First-principles data

Task: estimate the HSE06 hybrid DFT result for HfVNi4Si4 (Cmmm, no. 65).
Answer: calculated band gap 0.00 eV